Compound, System, Functional, Remark, Reacting Si···S separation at the transition state [Å], Reacting Si···Cl separation at the transition state [Å], Reacting Cl···W separation at the transition state [Å]
"W (110), bare", "reaction [S]* + Si2Cl6 → Cl* + [S]Si(SiCl3)Cl2* at a full inhibitor layer of butanethiol (bound by BuSH → C4H9* + S* + ½ H2; 2.7 per nm²), 1.48 nm² of surface per supercell", r²SCAN+rVV10, an unconfirmed saddle, 4.27, 2.49, 2.46